Computed values

GaN (hexagonal, P63mc) with 6.25% As occupancy on the N site (2.7×10²¹ cm⁻³) (periodic dopants in charge state q = 0, undoped lattice parameters from r2SCAN, w/o SOC) was studied in r²SCAN (remark: not checked against measurements; the valence band edge is ill-defined), where its computed mean energy of the As p level in the gap (above the valence band edge) equals 0.52 eV, its computed bottom of the As p level in the gap (above the valence band edge) equals -0.11 eV, its computed top of the As p level in the gap (above the valence band edge) equals 1.18 eV, its filling of the As p level in the gap equals 100 % and its share on As of the As p level in the gap equals 29 %.